Simulation summary

| compound | space group | functional | volume [Å3/atom] |
|---|---|---|---|
| Ca2HgO3 | Immm | HSE06 | 14 |